Calculated properties

With r2SCAN meta-GGA, we obtain for Mg₅PdAl [P4/mmm] a C_abs/V of a small sphere in water (400–700 nm) of 10 μm²/μm³ and a C_abs/V of a small sphere in water (700–1350 nm) of 3.5 μm²/μm³.
Calculations on MnAuZn₂ [Fm3̄m] with r2SCAN meta-GGA yield a C_abs/V of a small sphere in water (400–700 nm) of 22 μm²/μm³ and a C_abs/V of a small sphere in water (700–1350 nm) of 6.1 μm²/μm³.